Simulation summary

## melt-quenched amorphous InGaZnO4 (quench rate 270 K/ps), metal with a share of the trapped electrons at an O vacancy holding one H (charge -1; with two electrons trapped on metals)
LAK on r2SCAN geometries results
remark: such values missed their lab check, which had only other elements; a learned potential made the glass; most sites may ionize in a larger cell; some sites aren't minima in HSE06; most sites include a lasting rearrangement of the glass; most sites are probably less stable than at charge +1
mean magnitude of the ¹¹⁵In quadrupolar coupling constant C_Q over 25 sites where that atom is In: 320 MHz
¹¹⁵In nuclear quadrupole coupling constant C_Q (absolute value, minimum over 25 indium sites): 97 MHz
¹¹⁵In C_Q magnitude (max. of 25 In sites): 573 MHz
site-to-site variation in the absolute ¹¹⁵In quadrupole coupling constant C_Q (1σ, 25 indium sites): 115 MHz
site-averaged magnitude of C_Q for ¹¹⁵In coordinated to 3 O (9 sites): 350 MHz
site-averaged magnitude of C_Q for ¹¹⁵In coordinated to 4 O (8 sites): 276 MHz

## amorphous Si3N4 film surface with NH2 and NH site densities of 4.3 and 4.3 nm⁻², respectively, reaction N-H* + HfCp(NMe2)3 → N-Hf(C5H5)(NMe2)2* + HNMe2 (HfCp(NMe2)3 = (cyclopentadienyl)tris(dimethylamido)hafnium) at a full inhibitor layer of 1,2,4-triazole (bound by triazole + NH2* → C2H2N3* + NH3; 3.4 per nm²), less one molecule per cell,, 1.16 nm² cell
r2SCAN+rVV10 results
remark: not checked against measurements; a lower path may exist; an unconfirmed saddle; its edge-sharing tetrahedra may be unusually reactive; one patch of a glass that a learned potential made; the slab has a lower form
ETS − E(separated reactants): 0.22 eV
activation energy from the adsorbed state: 1.37 eV
shift of the transition-state energy by the inhibitor, inhibited less uninhibited surface, each at its best site: 0.70 eV

## Si2 W1 [I4/mmm], tantalum impurity atoms dissolved, rich limits set by the pure elements or spontaneous vacancies, ignoring other compounds
RPBE on r2SCAN geometries results
remark: the same calculation in r2SCAN missed its lab check; may not be converged with the cell's size; this route is in doubt
Q (V_W mechanism, equilibrium, W-rich, from the most stable site): 9.43 eV
activation energy for W-vacancy-mediated diffusion at equilibrium under Si-rich conditions, referenced to the most stable site: 8.52 eV

## NH2⁻ formation from gaseous Ru(NH2)3 by electron-induced ion-pair dissociation, leaving Ru(NH2)2⁺
ωB97M-V//ωB97X-D3(BJ) results
remark: not checked against measurements
thermodynamic energy threshold E_thr at 0 K: 9.91 eV

## non-crystalline HfO2 carrying 6.7 OH per nm² of surface, C atom (in C4H10Al; bonded to 3 H and C; one of 2 alike) of the adsorbed product of the step O-H* + AlEt3 → O-AlEt2* + C2H6, coverage 0.84 per nm²
r2SCAN on r2SCAN+rVV10 geometries results
remark: one small patch, and a learned potential made the glass; the product may have lower forms
Bader atomic charge q(C) in the electronic ground state: 0.00 e
final-state Bader charge of C, including the core-hole charge: -1.06 e
increase in the adsorbate's Bader electron population with the core hole (an overestimate of the charge transfer): 0.06
range of initial-state C 1s core-level shifts among like atoms (max − min): 0.31 eV

## amorphous Ga-Zn oxide (Ga:Zn = 1:1), metal atom (of those within 4 Å) whose 1s level changes most at interstitial H (charge +1)
r2SCAN ΔSCF results
remark: not checked against measurements; a learned potential made the glass; without the cell's charged background, about 0.2 eV higher per unit of positive charge; some sites include a lasting rearrangement of the glass
avg. ΔBE(Ga 2p) (5 Ga sites, vs. mean Ga BE of the defect-free film): 0.40 eV
Ga 2p BE shift vs. the defect-free film's Ga mean (lowest of 5 Ga sites): 0.13 eV
shift in Ga 2p core-electron binding energy (ΔCEBE) from the Ga average of the film without defects, maximum of 5 gallium sites: 0.73 eV

## 180-degree domain wall lying in (010) in ferroelectric Pca21 Hf0.875Ce0.125O2, with the tetragonal pattern kept and the polar layers in register, one random arrangement of 216 sites
r2SCAN+rVV10 results
Hf mean bond length (domain interior): 2.150 Å
Ce mean bond length (domain interior): 2.282 Å
lav(Hf), domain wall: 2.167 Å
lav(Ce), domain wall: 2.352 Å

## Ge on B's site beside a vacancy of N in free-standing monolayer h-BN
HSE06 results
remark: not checked against measurements
pairing energy (neutral defects, > 0 is attractive): 4.45 eV